First-principles data

Task: estimate the DFT (r2SCAN) result for strontium magnesium zinc silicide (SrMgZnSi2) [I-4m2].
Answer: resistivity from phonons at 300 K (in the basal plane) 44.52 μΩ cm, resistivity from phonons at 300 K (along c) 40.77 μΩ cm, electron-phonon coupling constant λ 0.254 and electrons' mean free path at 300 K 10.43 nm